* WTe<sub>2</sub>, free-standing 2D crystal, biaxially strained in plane by -1.5%: PBEsol calculated band gap 0.0 eV